Relaxed structures from a DFT study of interstitial Ga near the interface of amorphous Al2O3 on amorphous InGa3Zn2O8

They can include metastable forms and reference structures, such as a clean host or a free molecule. Learned potentials proposed many of the starting structures, and made any amorphous part.

A periodic cell (Al52Ga31In10O158Zn20, net moment 1 μB), relaxed in r2SCAN:
271
Lattice="11 0 0 0 11 0 0 0 25.3497" pbc="T T T"
Ga 8.411 3.806 0.165
O 7.897 9.361 0.181
O 0.269 9.87 0.24
In 2.544 3.894 0.421
Zn 7.625 0.325 0.716
Zn 3.618 0.661 0.683
Ga 5.593 5.123 0.908
O 5.897 7.151 0.855
Ga 9.59 9.043 0.917
O 8.933 5.368 1.115
O 3.749 5.483 1.098
Ga 3.223 7.28 1.061
O 5.788 3.143 1.177
In 10.931 6.113 1.201
O 1.414 7.699 1.206
O 9.127 2.675 1.451
O 0.405 0.903 1.728
O 3.006 2.282 1.678
Zn 0.076 2.814 1.663
O 3.299 10.085 1.749
Zn 1.423 9.854 1.873
O 8.98 10.508 2.109
O 6.294 0.351 2.156
O 0.875 4.453 2.29
O 9.854 7.732 2.314
Ga 6.054 2.09 2.629
O 6.076 5.434 2.76
Zn 8.354 6.33 2.787
Ga 5.713 7.282 2.765
O 3.952 7.768 2.752
Ga 10.269 0.345 3.133
Zn 8.906 3.503 3.13
O 7.296 7.954 3.279
Ga 2.86 2.049 3.474
Ga 3.841 9.921 3.482
In 7.254 10.013 3.484
O 0.367 9.805 3.572
O 4.69 2.543 3.895
O 7.36 2.497 3.859
O 1.061 6.731 3.855
Ga 10.758 8.022 3.923
Zn 4.881 4.598 3.964
O 2.807 0.376 4.134
Ga 1.305 4.846 4.072
O 9.108 5.088 4.087
O 10.049 1.871 4.198
Zn 2.891 7.156 4.375
O 5.389 9.878 4.431
O 1.787 3.002 4.572
O 3.212 5.248 4.739
O 8.698 10.715 4.854
O 2.936 8.961 5.043
Zn 1.531 10.369 5.118
Ga 8.317 1.547 5.161
O 5.205 7.373 5.371
Ga 5.473 2.458 5.636
O 10.093 7.983 5.613
O 5.961 4.263 5.691
Zn 10.784 2.898 5.786
O 0.572 4.733 5.825
In 8.077 4.948 5.92
O 6.687 1.165 6.099
Ga 7.01 7.296 6.14
Ga 4.537 8.994 6.061
O 8.826 2.857 6.434
Zn 4.745 5.8 6.395
In 2.422 3.886 6.593
Zn 10.782 6.337 6.638
In 9.225 9.635 6.614
O 0.431 10.321 6.653
O 4.025 2.477 6.777
O 7.121 9.051 7.034
O 4.657 10.537 7.085
O 0.937 2.46 7.432
O 9.289 5.567 7.484
O 1.331 7.113 7.507
Ga 6.481 10.835 7.469
O 6.166 6.311 7.749
Zn 1.446 0.59 7.803
O 3.628 5.14 7.814
Ga 0.806 8.789 7.793
O 4.082 8.216 7.97
O 8.555 0.188 8.055
In 7.993 2.349 8.416
Ga 4.451 1.986 8.497
O 10.06 8.924 8.507
O 6.138 1.275 8.712
Zn 2.849 6.786 8.756
O 1.926 9.765 8.807
Ga 3.828 9.958 8.754
Ga 5.351 4.91 8.949
O 3.161 0.823 8.984
O 7.034 4.121 9.015
In 5.968 7.888 9.116
Ga 0.289 2.794 9.177
Zn 8.675 5.222 9.235
O 9.569 3.271 9.53
O 0.136 0.911 9.655
O 4.467 3.358 9.72
O 5.526 9.855 9.666
O 1.563 3.993 9.799
Ga 9.496 10.929 9.75
O 7.74 7.355 10.022
Ga 9.463 7.96 9.962
O 4.751 6.326 10.065
Zn 1.805 0.129 10.392
O 9.98 6.267 10.412
Zn 6.317 0.381 10.603
O 8.194 1.036 10.574
O 1.993 7.017 10.608
Ga 3.015 3.381 10.83
O 9.764 9.514 11.025
In 0.698 5.448 11.155
O 2.955 9.838 11.25
O 2.386 1.786 11.537
In 9.119 2.603 11.659
Zn 7.886 6.319 11.776
Ga 4.424 6.346 11.879
Ga 2.171 8.336 11.903
O 10.966 3.551 11.991
O 5.277 1.085 12.08
O 3.46 4.691 12.089
O 8.196 4.464 12.174
O 6.087 6.923 12.422
Zn 3.646 0.191 12.478
Ga 1.047 1.572 12.838
O 10.27 1.101 12.857
Ga 9.847 9.136 12.874
O 3.472 7.514 12.993
O 8.513 7.843 13.007
O 0.631 8.37 13.032
O 0.601 5.673 13.29
Ga 6.162 1.889 13.433
O 1.959 0.071 13.492
Ga 6.752 8.256 13.561
O 8.008 2.132 13.651
O 5.964 3.701 13.695
Al 0.056 4.075 13.703
Zn 4.071 4.105 13.787
O 6.575 10.053 13.783
Al 7.815 4.088 13.856
O 1.29 2.873 14.085
Al 0.706 7.08 14.289
O 9.714 10.038 14.472
Ga 9.438 0.955 14.607
O 9.55 4.041 14.615
O 7.504 5.606 14.813
Al 3.745 7.516 14.837
O 4.21 5.714 15.01
O 5.516 1.37 15.139
O 5.778 7.621 15.1
O 3.39 9.32 15.091
Al 2.022 10.483 15.13
O 2.098 6.805 15.279
Al 6.49 10.857 15.321
O 10.353 7.29 15.363
O 3.303 3.434 15.524
Al 5.881 5.793 15.629
Al 8.791 6.5 15.737
O 8.077 0.383 15.927
O 10.561 1.91 15.91
Al 1.473 2.519 15.854
Al 2.565 5.143 15.888
O 2.317 0.961 16.036
Al 9.974 9.004 15.976
O 0.716 9.657 16.038
O 0.878 4.292 16.13
O 8.284 8.22 16.093
Al 4.813 2.708 16.18
Al 9.875 3.582 16.404
O 5.843 4.134 16.495
O 5.774 9.816 16.525
Al 6.616 8.219 16.742
Al 4.106 9.383 16.726
O 9.043 5.194 16.947
O 8.153 2.885 16.954
O 4.105 7.669 17.006
O 6.727 6.378 17.189
Al 7.371 4.431 17.366
Al 8.049 1.227 17.486
O 2.719 5.325 17.628
O 4.378 1.949 17.669
O 2.964 10.208 17.659
O 1.627 2.531 17.808
Al 1.212 9.625 17.765
Al 2.757 1.029 17.92
O 10.261 9.116 18.087
O 10.386 3.462 18.223
Al 1.267 4.351 18.231
Al 2.958 6.996 18.16
O 1.487 7.965 18.238
O 6.617 0.63 18.332
O 9.444 0.82 18.497
O 6.934 8.549 18.465
O 0.976 0.196 18.594
Al 0.011 1.806 18.561
O 0.209 5.739 18.578
Al 7.338 6.846 18.935
Al 9.559 5.059 18.952
Al 10.842 7.436 18.956
O 7.592 4.783 19.09
O 9.082 6.871 19.101
Al 5.212 1.564 19.209
Al 9.547 10.245 19.341
Al 6.471 10.076 19.372
O 3.478 0.938 19.679
O 4.831 9.349 19.677
O 3.554 6.825 19.791
O 1.986 4.243 20.021
O 6.031 2.921 20.123
O 6.054 6.451 20.102
O 8.05 10.07 20.228
O 0.566 1.875 20.271
Al 1.093 0.129 20.479
Al 6.239 4.705 20.511
O 5.8 0.467 20.619
O 2.219 9.718 20.601
O 9.881 4.681 20.668
O 0.286 7.481 20.676
Al 5 7.833 20.666
Al 3.885 10.48 20.678
Al 3.03 5.485 20.791
O 10.542 10.303 20.765
Al 1.437 3.028 21.203
O 4.465 4.628 21.411
Al 6.648 1.822 21.463
Al 0.154 5.795 21.521
Al 1.836 8.121 21.533
O 6.34 8.561 21.667
O 8.329 2.318 21.938
O 1.904 6.231 21.919
O 3.695 8.147 21.935
Al 7.708 9.549 21.89
O 7.276 4.865 22.019
Al 8.96 4.185 22.118
O 2.796 2.421 22.236
O 1.12 0.364 22.281
O 0.56 3.978 22.364
O 4.024 10.896 22.486
Al 10.729 10.148 22.578
Al 4.218 3.389 22.657
O 9.205 9.032 22.699
O 5.71 2.453 22.83
O 9.893 5.993 22.762
O 7.2 0.063 22.858
Al 2.592 0.798 23.045
O 0.909 8.793 23.033
Al 8.534 1.333 23.429
Al 6.671 5.737 23.443
Al 9.353 7.444 23.511
Al 4.276 7.878 23.544
Al 5.477 10.753 23.534
O 5.109 6.379 23.617
O 10.039 0.461 23.848
O 9.367 3.698 23.882
Al 0.131 3.937 24.031
O 7.687 7.083 23.994
O 5.447 9.106 24.203
O 4.119 3.479 24.42
O 2.179 0.507 24.7
Al 5.771 2.557 24.738
O 2.936 7.99 24.689
O 7.586 1.895 24.832
O 6.732 4.518 24.79
Al 1.098 8.37 24.78
O 5.17 0.843 24.882
O 0.622 2.567 25.041
O 0.992 5.145 24.973
O 10.331 7.663 24.975
Al 6.717 8.172 25.021
Al 0.452 0.726 25.18

A periodic cell (Al52Ga31In10O158Zn20, net moment 1 μB), relaxed in r2SCAN:
271
Lattice="11 0 0 0 11 0 0 0 25.3497" pbc="T T T"
Ga 8.398 3.844 0.163
O 7.888 9.375 0.198
O 0.313 9.888 0.208
In 2.556 3.925 0.433
Zn 7.676 0.385 0.683
Zn 3.627 0.709 0.677
O 5.693 7.181 0.791
Ga 9.624 9.072 0.852
Ga 5.581 5.215 0.983
Ga 3.423 7.349 1.024
O 8.975 5.407 1.065
O 5.815 3.205 1.209
O 3.722 5.491 1.152
In 10.996 6.156 1.192
O 1.518 7.718 1.181
O 9.097 2.716 1.468
Zn 0.055 2.836 1.648
O 3.331 10.07 1.643
O 0.446 0.938 1.723
O 3.033 2.314 1.687
Zn 1.459 9.756 1.843
O 9.067 10.544 2.038
O 6.397 0.435 2.147
O 9.885 7.769 2.249
O 0.843 4.47 2.309
Ga 6.096 2.148 2.655
Zn 8.334 6.371 2.661
O 3.949 7.824 2.811
O 6.017 5.464 2.851
Ga 10.328 0.361 3.12
O 7.305 7.954 3.126
Zn 8.945 3.54 3.156
Ga 5.654 7.252 3.285
In 7.372 9.988 3.334
Ga 3.863 9.861 3.368
Ga 2.872 2.033 3.473
O 0.421 9.806 3.554
O 4.702 2.524 3.931
O 1.018 6.745 3.908
Ga 10.73 8.053 3.873
O 7.355 2.589 3.953
Zn 4.79 4.559 4.001
O 2.871 0.332 4.066
Ga 1.273 4.848 4.084
O 8.999 5.186 4.089
O 10.043 1.901 4.162
O 5.481 9.903 4.25
Zn 2.837 7.179 4.432
O 1.779 2.972 4.587
O 3.128 5.243 4.762
O 8.751 10.739 4.76
O 3.089 8.964 5.096
Zn 1.643 10.316 5.093
Ga 8.297 1.519 5.17
O 5.282 7.288 5.202
O 9.983 7.98 5.525
Ga 5.498 2.396 5.676
Zn 10.885 2.784 5.736
O 5.899 4.271 5.756
O 0.485 4.698 5.841
In 7.983 4.713 5.83
Ga 4.9 9.02 5.784
O 6.723 1.123 6.204
O 8.903 2.813 6.464
Zn 4.883 5.925 6.467
Zn 10.694 6.365 6.453
In 9.299 9.721 6.53
In 2.468 3.917 6.565
O 0.451 10.281 6.562
O 4.011 2.41 6.777
O 7.272 9.021 6.892
O 4.779 10.178 7.173
O 8.861 6.021 7.345
O 1.014 2.421 7.421
O 1.295 7.023 7.416
Ga 7.568 7.356 7.669
Ga 0.829 8.724 7.712
Zn 1.479 0.543 7.756
O 3.668 5.162 7.812
Ga 6.537 10.618 7.793
O 6.006 6.466 7.98
O 8.565 0.116 8.133
In 7.98 2.283 8.387
O 10.093 8.754 8.376
Ga 4.446 1.934 8.496
O 6.138 1.275 8.747
O 1.865 9.788 8.711
O 7.033 4.12 8.833
Zn 2.661 6.638 8.832
Ga 3.819 9.856 8.838
O 3.949 8.059 8.912
O 3.245 0.696 8.992
Ga 5.312 4.835 8.967
Ga 0.314 2.78 9.136
Zn 8.703 5.108 9.189
O 9.594 3.33 9.452
O 7.774 7.702 9.524
O 5.778 9.918 9.619
O 0.126 0.937 9.663
O 4.413 3.289 9.723
O 1.514 4.011 9.844
Ga 9.489 10.995 9.823
In 5.727 7.819 9.968
Ga 9.541 8.011 9.955
O 4.81 5.944 10.348
Zn 1.782 0.073 10.352
O 9.717 6.252 10.528
O 8.192 1.128 10.586
O 1.746 6.965 10.627
Zn 6.308 0.48 10.666
Ga 2.971 3.355 10.854
O 9.826 9.54 11.014
In 0.534 5.382 11.234
O 2.966 9.783 11.214
O 2.336 1.723 11.485
In 9.131 2.606 11.724
Ga 2.171 8.268 11.87
Zn 8.127 6.307 11.979
O 5.222 1.107 12.119
O 10.942 3.526 12.133
Ga 4.45 6.14 12.104
O 8.129 4.433 12.2
O 3.352 4.575 12.219
O 6.136 7.188 12.171
Zn 3.595 0.173 12.455
Ga 1.009 1.524 12.801
O 10.237 1.017 12.861
Ga 9.926 9.215 12.89
O 3.489 7.462 12.988
O 8.545 7.923 13.002
O 0.661 8.382 13.063
O 0.521 5.68 13.341
O 1.931 0.024 13.48
Ga 6.145 1.865 13.471
Ga 6.776 8.349 13.552
O 7.989 2.107 13.691
O 5.943 3.693 13.728
O 6.593 10.132 13.803
Zn 4.011 3.927 13.853
Al 7.803 4.045 13.897
Al 0.146 4.066 13.92
O 1.368 2.765 14.06
Al 0.69 7.093 14.318
O 9.711 10.036 14.521
Ga 9.43 0.94 14.639
O 9.511 3.99 14.639
O 7.504 5.62 14.781
Al 3.743 7.512 14.844
O 4.207 5.691 14.976
O 5.78 7.613 15.035
O 3.397 9.313 15.095
Al 2.021 10.468 15.124
O 5.516 1.38 15.197
O 2.101 6.815 15.281
O 10.347 7.29 15.408
Al 6.493 10.877 15.37
O 3.294 3.415 15.6
Al 5.876 5.783 15.611
Al 1.494 2.495 15.841
O 0.841 4.304 15.85
Al 8.775 6.505 15.759
O 10.566 1.906 15.931
Al 2.537 5.142 15.858
O 8.081 0.379 15.973
Al 9.975 9.003 16.017
O 0.727 9.644 16.048
O 2.323 0.936 16.053
O 8.272 8.226 16.096
Al 4.817 2.705 16.236
Al 9.827 3.557 16.413
O 5.84 4.141 16.509
O 5.768 9.792 16.523
Al 6.614 8.213 16.749
Al 4.101 9.37 16.736
O 9.022 5.185 16.948
O 8.133 2.878 16.994
O 4.104 7.643 16.982
O 6.724 6.382 17.17
Al 7.357 4.432 17.392
Al 8.032 1.221 17.529
O 2.653 5.31 17.601
O 4.369 1.952 17.715
O 2.972 10.198 17.677
O 1.626 2.58 17.772
Al 1.223 9.632 17.772
Al 2.754 1.023 17.933
Al 2.942 6.981 18.141
O 10.263 9.133 18.091
O 10.405 3.483 18.203
O 1.484 7.964 18.232
O 6.599 0.613 18.346
Al 1.288 4.346 18.353
O 9.449 0.837 18.511
Al 0.01 1.816 18.537
O 6.93 8.541 18.475
O 0.988 0.225 18.572
O 0.214 5.739 18.575
Al 7.338 6.845 18.947
Al 9.557 5.071 18.951
Al 10.845 7.441 18.955
O 7.595 4.799 19.102
O 9.087 6.879 19.077
Al 5.204 1.552 19.247
Al 6.466 10.06 19.408
Al 9.556 10.262 19.351
O 4.809 9.353 19.643
O 3.454 0.933 19.705
O 3.556 6.806 19.764
O 6.048 2.91 20.131
O 2.002 4.25 20.056
O 6.048 6.446 20.097
O 0.579 1.909 20.244
O 8.063 10.097 20.228
Al 1.108 0.161 20.47
Al 6.231 4.701 20.534
O 5.792 0.457 20.634
Al 5.005 7.839 20.635
O 2.198 9.727 20.577
O 9.892 4.699 20.663
O 0.278 7.49 20.673
Al 3.873 10.457 20.691
Al 3.045 5.505 20.817
O 10.556 10.332 20.764
Al 1.435 3.03 21.234
O 4.468 4.616 21.392
Al 6.663 1.807 21.486
Al 0.151 5.816 21.538
Al 1.828 8.147 21.523
O 6.357 8.606 21.587
O 8.347 2.348 21.915
O 1.907 6.261 21.92
O 3.699 8.199 21.882
Al 7.716 9.585 21.897
O 7.281 4.886 22.024
Al 8.96 4.21 22.115
O 2.805 2.447 22.245
O 1.132 0.407 22.266
O 0.558 4.005 22.369
O 4.026 10.912 22.491
Al 10.74 10.178 22.582
Al 4.232 3.407 22.668
O 9.209 9.054 22.705
O 7.21 0.12 22.837
O 5.721 2.475 22.835
O 9.869 6.011 22.758
Al 2.605 0.824 23.042
O 0.933 8.828 23.015
Al 8.575 1.41 23.429
Al 6.668 5.763 23.449
O 5.099 6.397 23.453
Al 9.337 7.462 23.524
Al 4.308 7.915 23.487
Al 5.488 10.805 23.541
O 10.052 0.489 23.845
O 9.367 3.691 23.871
Al 0.13 3.949 24.039
O 7.671 7.112 24.028
O 5.483 9.138 24.151
O 4.125 3.505 24.425
O 2.983 8.011 24.639
O 2.198 0.548 24.691
O 7.597 1.948 24.818
Al 5.78 2.617 24.762
O 6.716 4.56 24.804
Al 1.161 8.38 24.758
O 5.19 0.888 24.891
O 10.375 7.686 24.944
O 0.619 2.583 25.042
O 1.002 5.159 24.962
Al 6.678 8.19 25.074
Al 0.484 0.744 25.195

A periodic cell (Al52Ga31In10O158Zn20, charge +1), relaxed in r2SCAN:
271
Lattice="11 0 0 0 11 0 0 0 25.3497" pbc="T T T"
Ga 8.407 3.802 0.177
O 7.892 9.358 0.193
O 0.261 9.872 0.255
In 2.545 3.89 0.423
Zn 7.604 0.313 0.714
Zn 3.614 0.657 0.678
Ga 5.589 5.118 0.909
O 5.9 7.148 0.861
Ga 9.585 9.04 0.923
O 8.933 5.362 1.135
O 3.746 5.479 1.109
Ga 3.221 7.275 1.06
O 5.799 3.135 1.19
In 10.926 6.116 1.196
O 1.413 7.703 1.214
O 9.115 2.671 1.476
O 0.403 0.915 1.734
O 3.009 2.28 1.685
Zn 0.064 2.826 1.66
O 3.294 10.091 1.758
Zn 1.422 9.832 1.875
O 8.972 10.502 2.13
O 6.291 0.34 2.17
O 0.864 4.457 2.301
O 9.847 7.726 2.321
Ga 6.052 2.079 2.639
O 6.07 5.428 2.766
Zn 8.352 6.315 2.804
Ga 5.713 7.277 2.758
O 3.952 7.766 2.757
Ga 10.273 0.35 3.123
Zn 8.885 3.486 3.154
O 7.289 7.939 3.311
Ga 2.857 2.042 3.476
Ga 3.84 9.921 3.486
In 7.255 9.999 3.49
O 0.359 9.804 3.573
O 4.687 2.534 3.906
O 7.345 2.466 3.898
O 1.055 6.729 3.878
Ga 10.751 8.022 3.927
Zn 4.882 4.589 3.969
O 2.804 0.373 4.149
Ga 1.296 4.845 4.077
O 9.084 5.066 4.119
O 10.037 1.842 4.23
Zn 2.889 7.152 4.377
O 5.386 9.881 4.438
O 1.782 2.996 4.576
O 3.212 5.24 4.75
O 8.669 10.691 4.896
O 2.931 8.957 5.048
Zn 1.521 10.358 5.112
Ga 8.307 1.518 5.196
O 5.2 7.376 5.396
Ga 5.484 2.44 5.64
O 10.084 7.981 5.617
O 5.956 4.253 5.704
Zn 10.778 2.895 5.789
O 0.57 4.72 5.836
In 8.06 4.921 5.952
Ga 4.535 9.003 6.056
O 6.687 1.157 6.163
Ga 7.001 7.295 6.157
Zn 4.731 5.798 6.403
O 8.832 2.83 6.466
In 2.427 3.878 6.578
Zn 10.775 6.333 6.637
In 9.208 9.618 6.638
O 0.42 10.323 6.645
O 4.024 2.472 6.775
O 7.114 9.045 7.056
O 4.633 10.53 7.09
O 0.944 2.451 7.439
O 9.283 5.564 7.49
O 1.351 7.108 7.464
Ga 6.447 10.807 7.542
Zn 1.434 0.577 7.805
O 3.613 5.128 7.815
O 6.159 6.297 7.752
Ga 0.808 8.774 7.764
O 4.075 8.206 8.015
O 8.568 0.17 8.105
In 7.992 2.334 8.444
Ga 4.441 1.985 8.495
O 10.069 8.86 8.471
O 6.131 1.295 8.734
Zn 2.829 6.769 8.764
O 1.905 9.768 8.787
Ga 3.816 9.945 8.768
O 3.161 0.812 8.973
O 7.035 4.115 8.993
Ga 5.347 4.898 8.954
In 5.96 7.871 9.13
Ga 0.294 2.793 9.179
Zn 8.675 5.218 9.247
O 9.581 3.269 9.54
O 5.596 9.888 9.589
O 0.137 0.913 9.66
O 4.454 3.354 9.716
O 1.548 3.989 9.82
Ga 9.489 10.965 9.794
Ga 9.465 7.951 9.947
O 7.743 7.349 10.008
O 4.754 6.306 10.075
Zn 1.815 0.12 10.382
O 9.977 6.264 10.421
Zn 6.317 0.406 10.615
O 8.192 1.081 10.585
O 1.966 6.996 10.596
Ga 3.007 3.377 10.837
O 9.754 9.52 10.996
In 0.673 5.427 11.205
O 2.995 9.813 11.194
O 2.382 1.761 11.499
In 9.152 2.634 11.695
Zn 7.893 6.332 11.78
Ga 4.435 6.33 11.892
Ga 2.178 8.324 11.874
O 5.27 1.081 12.083
O 10.983 3.562 12.084
O 8.167 4.47 12.147
O 3.467 4.677 12.091
O 6.091 6.944 12.41
Zn 3.647 0.169 12.47
O 10.266 1.056 12.816
Ga 1.036 1.546 12.8
Ga 9.853 9.154 12.86
O 3.473 7.517 12.976
O 8.514 7.867 12.984
O 0.63 8.379 12.995
O 0.645 5.684 13.305
Ga 6.167 1.886 13.434
O 1.959 0.03 13.452
O 8.014 2.127 13.632
Ga 6.756 8.268 13.562
O 5.965 3.699 13.686
Zn 4.068 4.087 13.792
Al 7.816 4.103 13.841
O 6.573 10.065 13.777
Al 0.161 4.092 13.865
O 1.381 2.798 14.036
Al 0.716 7.108 14.28
O 9.714 10.043 14.462
Ga 9.436 0.955 14.59
O 9.531 4.039 14.594
O 7.499 5.622 14.796
Al 3.751 7.528 14.826
O 4.203 5.721 14.989
O 5.519 1.375 15.138
O 5.774 7.629 15.093
O 3.408 9.331 15.082
Al 2.031 10.481 15.109
O 2.104 6.848 15.279
O 10.352 7.303 15.343
Al 6.488 10.86 15.322
O 3.308 3.443 15.534
Al 5.875 5.802 15.62
Al 8.793 6.507 15.721
Al 1.51 2.521 15.813
O 0.844 4.317 15.846
Al 2.541 5.162 15.849
O 8.077 0.391 15.919
O 10.565 1.921 15.874
O 2.327 0.955 16.023
Al 9.975 9.011 15.969
O 0.722 9.659 16.02
O 8.284 8.226 16.081
Al 4.819 2.715 16.181
Al 9.85 3.581 16.377
O 5.845 4.144 16.486
O 5.777 9.817 16.526
Al 6.622 8.223 16.74
Al 4.109 9.379 16.726
O 9.045 5.204 16.934
O 8.152 2.894 16.953
O 4.101 7.663 17.003
O 6.727 6.384 17.182
Al 7.37 4.446 17.36
Al 8.045 1.234 17.479
O 2.654 5.318 17.596
O 4.38 1.957 17.668
Al 1.216 9.634 17.749
O 2.97 10.21 17.656
O 1.632 2.581 17.753
Al 2.761 1.034 17.904
Al 2.942 6.989 18.146
O 10.264 9.133 18.076
O 10.414 3.484 18.184
O 1.482 7.973 18.232
O 6.618 0.639 18.331
Al 1.295 4.346 18.346
O 9.449 0.834 18.483
Al 0.014 1.817 18.527
O 6.939 8.554 18.464
O 0.991 0.222 18.563
O 0.224 5.738 18.603
Al 9.56 5.068 18.943
Al 7.342 6.852 18.932
Al 10.846 7.447 18.954
O 7.599 4.792 19.085
O 9.09 6.878 19.085
Al 5.212 1.575 19.21
Al 9.546 10.259 19.331
Al 6.471 10.082 19.367
O 3.47 0.951 19.674
O 4.831 9.355 19.673
O 3.553 6.809 19.774
O 6.032 2.93 20.128
O 2.018 4.234 20.056
O 6.059 6.456 20.101
O 0.582 1.899 20.236
O 8.051 10.083 20.223
Al 1.104 0.147 20.458
Al 6.247 4.712 20.516
O 5.794 0.475 20.618
O 2.222 9.73 20.599
O 9.882 4.684 20.661
O 0.281 7.498 20.677
Al 5.003 7.838 20.657
O 10.551 10.322 20.747
Al 3.889 10.492 20.671
Al 3.045 5.5 20.82
Al 1.439 3.015 21.229
O 4.477 4.64 21.434
Al 6.65 1.827 21.466
Al 0.146 5.808 21.516
Al 1.832 8.134 21.53
O 6.339 8.569 21.664
O 8.333 2.321 21.944
O 1.892 6.237 21.921
O 3.693 8.13 21.927
Al 7.709 9.555 21.884
O 7.282 4.868 22.024
Al 8.968 4.187 22.122
O 1.118 0.395 22.262
O 2.804 2.426 22.256
O 0.546 3.971 22.368
O 4.022 10.893 22.486
Al 10.732 10.165 22.563
Al 4.228 3.392 22.671
O 9.209 9.041 22.691
O 5.715 2.451 22.84
O 9.892 5.998 22.76
O 7.201 0.065 22.859
Al 2.592 0.795 23.044
O 0.914 8.816 23.034
Al 8.534 1.332 23.432
Al 6.676 5.737 23.448
Al 9.353 7.453 23.505
Al 4.274 7.878 23.542
Al 5.477 10.753 23.532
O 5.115 6.384 23.638
O 10.044 0.465 23.849
O 9.364 3.707 23.896
Al 0.128 3.939 24.037
O 7.691 7.085 23.996
O 5.444 9.107 24.204
O 4.129 3.479 24.435
O 2.172 0.499 24.699
Al 5.777 2.552 24.747
O 2.932 7.989 24.691
O 7.591 1.891 24.842
O 6.733 4.516 24.8
Al 1.096 8.379 24.778
O 5.175 0.836 24.89
O 0.995 5.144 24.981
O 10.332 7.667 24.974
Al 6.712 8.168 25.018
O 0.622 2.57 25.05
Al 0.449 0.727 25.184
